When Br* on clean Cu(111) (coverage of 1.14 nm⁻²) is calculated with RPBE (remark: the same calculation in r2SCAN+rVV10 missed its lab check), the energy of adsorption, negative when adsorption is favorable is -2.60 eV and the ΔE_ads relative to ½ Br2(g) is -1.49 eV.
We ran B2GP-PLYP-D3(BJ)//ωB97X-D3(BJ) on the gas-phase dissociative electron attachment e⁻ + InH2Me → InH2 + CH3⁻ (remark: not checked against measurements) and found that its thermodynamic energy threshold E_thr at 0 K is 2.73 eV.
When MoCl5 adsorbed on a full inhibitor layer of aniline (bound by aniline + OH* → C6H6N* + H2O; 4.5 per nm²) on amorphous Al2O3 with 7.2 OH per nm² (1.11 nm² cell, gas at 10 Pa) is calculated with transition-state theory on r²SCAN+rVV10 (remark: not checked against measurements; one patch of a glass that a learned potential made; the slab has a lower form; with estimated vibrations), the log10 θeq of the intact molecule at 400 °C, neglecting reactions is -8.7.
We ran CCSD(T)//ωB97X-D3(BJ) on the oxidative addition RhH(CO)3(g) + H2(g) → RhH3(CO)3(g) (remark: the same calculation in ωB97M-V missed its lab check on activation energies; a lower saddle may exist; its basis overbinds saddles with such heavy atoms, so the barrier is probably too low) and found that its enthalpy of the singlet transition state for step 1 of 2 relative to the separated reactants at 298 K is 1.0 kJ/mol.